First-principles data

crystal & space group & case & method & remark & result \\
\hline
MnFeCoPt & P4mm & - & DFT-PBEsol & - & formation enthalpy 0.01 eV per atom \\
Cu5Au2Pd4 & C2/m & - & OFR2 & doubtful: it includes the strain energy of another functional's geometry & formation enthalpy -0.09 eV per atom \\
Al4AgPd3Y2 & C222 & platinum atom occupying a palladium lattice site (Pt(Pd)) (4-fold site), 1 out of 9 & DFT-HSE06 & doubtful: it includes the strain energy of another functional's geometry & energy of substitution -0.49 eV \\
FeSeO3F & P2_1/c & sulfur atom occupying an oxygen lattice site (S(O)) (site 1 of 3), 1 out of 24 & r2SCAN+rVV10 & not the ground state & M_tot per cell 40 μ_B; maximum site-projected spin moment 4.067 μ_B \\
pyrochlore-type indium disilicate & - & copper atom occupying a silicon lattice site (Cu(Si)), 1 out of 8 & DFT-r2SCAN & - & M_tot per cell 1 μ_B; maximum site-projected spin moment 0.510 μ_B \\
Zr2TiIn & P4/mmm & Ta substituting for Zr, 1 in 16 & DFT-r2SCAN & - & energy of substitution 0.62 eV \\
Ba3Cr2O8 (barium chromate(V)) & R-3m & strontium atom occupying a barium lattice site (Sr(Ba)) (6-fold site), 1 out of 6 & DFT-HSE06 & - & M_tot per cell 4 μ_B; maximum site-projected spin moment 0.829 μ_B \\
(11-20) AlGaPd2Mg4 surface & P-6m2 & 6.6 Å slab & DFT-r2SCAN & - & surface formation energy 1.13 J m⁻² \\
(10-10) D019 GaFe3 surface & P6_3/mmc & 13.2 Å slab & GAM & - & work function Φ 4.41 eV \\
phi-Al10Mn3 & - & rhenium atom occupying a manganese lattice site (Re(Mn)), 1 out of 6 & TM & - & average DOS within approximately ±0.4 eV of the Fermi level 0.440 states/eV per atom; spin polarisation of the electronic states near the Fermi level 3.69 %; M_tot per cell 7.099 μ_B; maximum site-projected spin moment 1.700 μ_B \\
SnZnSiO5 & Amm2 & neutral zinc vacancy (V(Zn)) (2-fold site), 48 atoms/cell & DFT-PBEsol & - & computed HOMO-LUMO gap 0.000 eV \\
AlSiCN & P3m1 & V substituting for Si, 1 in 18 & DFT-r2SCAN & - & M_tot per cell 1 μ_B; maximum site-projected spin moment 0.816 μ_B \\
AlVO4 & F-43m & - & PBEsol+U & - & computed widest DOS gap near the Fermi level E_F 3.567 eV; computed HOMO-LUMO gap 3.567 eV \\
Zn2BaGeSi & I4mm & neutral antisite zinc on the silicon sublattice (Zn(Si)), 25 atoms/cell & DFT-r2SCAN & - & average DOS within approximately ±0.4 eV of the Fermi level 0.212 states/eV per atom \\
Al4Mn3YO12 & Im-3 & - & DFT-HSE06 & not the ground state & bulk modulus 233 GPa \\
HfRhNi2 & P4/mmm & Cu substituting for Rh, 1 in 8 & DFT-r2SCAN & - & lattice parameter a 3.758 Å; unit-cell parameter c 3.799 Å; mean distance between the dopant and its 12 nearest neighbours 2.651 Å; change in average atomic volume -0.635 % \\
Co2PtNiAl2 & P4mm & (110) surface, 5.9 Å film & vdW-DF2 & - & average DOS within approximately ±0.2 eV of the Fermi level 0.911 states/eV per atom; spin polarisation of the electronic states near the Fermi level -32.35 %; maximum site-projected spin moment 1.381 μ_B \\
(110) CrMo3Nb4 surface & P4/mmm & 11.2 Å slab & DFT-HSE06 & doubtful: it includes the strain energy of another functional's geometry & surface formation energy 2.84 J m⁻² \\
(110) AlCo4Ti5 surface & P4/mmm & 4.1 Å slab & DFT-r2SCAN & doubtful & net magnetic moment μ 0.07 μ_B/atom \\
RuB (ruthenium monoboride) & Immm & (100) facet, 7.2 Å slab & r2SCAN+SOC & doubtful: it includes the strain energy of another functional's geometry & surface formation energy 2.72 J m⁻² \\
NdPdPb2 & Cmcm & - & MS0 & doubtful: it includes the strain energy of another functional's geometry & formation enthalpy -0.57 eV per atom \\
Al2Co8MoNb & P3m1 & neutral aluminum vacancy (V(Al)) (next to 3 Al, 12 Co and 1 Nb), 36-atom supercell, elemental reference states & DFT-PBEsol & - & E_f 2.80 eV \\
(10-10) GaIrSc surface & P-62m & 18.2 Å slab & DFT-PBEsol & - & computed bandgap 0.00 eV \\
Rh6SrSiAs3 & P-6m2 & neutral arsenic vacancy (V(As)), 33 atoms/cell & DFT-HSE06 & - & average DOS within approximately ±0.4 eV of the Fermi level 0.331 states/eV per atom \\